vdW-DF-cx run on orthopyroxene MnGeO3 finished: spin moment of manganese = 4.03 μ_B [observed: ordered moment = 4.04 μB (orthopyroxene (enstatite type), for Mn, 4.2 K, second Mn sublattice, neutron diffraction)]